Computed values

the gas-phase dissociative ionization e⁻ + GaMe(OEt) → GaMe + OEt⁺ (rearranged) + 2 e⁻ was studied in PBE0-D3(BJ)//ωB97X-D3(BJ) (remark: not checked against measurements), where its thermodynamic threshold energy at 0 K equals 8.61 eV.